Within r²SCAN, HfPtSn in F-43m is found to have a theoretical min. direct gap of 2.18 eV and a theoretical fundamental gap including spin–orbit effects of 0.94 eV. MgHf<sub>4</sub>SnC<sub>2</sub> in P-6m2 was studied in r²SCAN (remark: metallic, and in good metals electrons carry most of the heat), where its Pugh ratio (K/G) equals 1.58, its P-wave velocity V<sub>P</sub> equals 4.69 km s⁻¹, its transverse sound velocity equals 2.75 km s⁻¹, its Debye velocity equals 3.04 km s⁻¹, its Debye temperature T<sub>D</sub> equals 347 K and its minimum phonon thermal conductivity equals 0.83 W/(m·K).